First-principles data

La2LuNbO7 (Ama2)
functional: SevenNet-0 (machine-learned potential)
remark: doubtful: the cell and its end members may not have kept one structure
E_mix (ref. La3NbO7 and Lu3NbO7, both Cmcm): -17.95 meV per atom